We ran HISS on the (101) surface of Cu2CoBr4 (I-42m) (9.9 Å film) and found that its calculated VBM–CBM gap is 3.71 eV.

We ran PBEsol+DMFT on Sc2FePt (110) (P4/mmm) (film 9.0 angstroms in thickness) and found that its calculated VBM–CBM gap is 0.00 eV.

We ran HSE06 hybrid DFT on Na2BeGeCl6 (R3) and found that its calculated VBM–CBM gap is 5.28 eV.

We ran N12-SX on Be2Sn2PAs3 (C2) and found that its calculated VBM–CBM gap is 1.41 eV.